First-principles data

## Ta₂MnAl₃(101̄0) [P6₃/mmc]
r2SCAN results
vacuum work function: 4.24 eV

## In4S3 [Pnnm], start: r²SCAN
G₀W₀@r²SCAN results
min. Eg^dir (G0W0, r2SCAN start): 1.34 eV
minimum direct gap minus fundamental gap from G0W0 on top of r2SCAN: 0.00 eV

## Tl4In3AlS8 [Cc]
HSE06 results
theoretical smallest direct band-gap energy Eg,dir: 2.58 eV

## TbNi₂Si₃(114) [I4/mmm]
r2SCAN results
ΔE_H* (r2SCAN): -0.76 eV
DFT-r2SCAN CO adsorption energy: -1.93 eV
r²SCAN adsorption energy difference ΔE_H − ΔE_CO: 1.17 eV

## CdClF [R3̄m]
HSE06+D3 results
E_form: -1.80 eV per atom

## TiVC [R3̄m]
r2SCAN results
E_form: -0.60 eV per atom

## HfTaB₄ [R3̄m], H interstitial (Hᵢ)
r2SCAN results
H binding energy (one added atom): -0.60 eV
relaxation volume of one H interstitial: 1.3 Å^3
difference in total cell magnetic moment (with minus without one interstitial H atom): 0.00 μB

## Li₃YSb₂ [P3̄m1]
r²SCAN+rVV10 results
modulus of rigidity (G): 37 GPa
Young's modulus E: 89 GPa

## ordered Ga₀.₅Al₁.₅O₃(21̄1̄3) [R3]
r²SCAN+rVV10 results
surface energy: 2.22 J m⁻²

## Ca8Hf3GeO16 [P21/m]
HSEsol results
atomic volume: 12.8 A^3/atom

## ordered Mg₀.₂₅Hg₀.₇₅Te [P4̄3m]
HSE06 results
theoretical smallest direct band-gap energy Eg,dir: 0.77 eV

## Pd₅Au₂Hg₂Sb(010) [Cmmm]
r2SCAN results
vacuum work function: 4.48 eV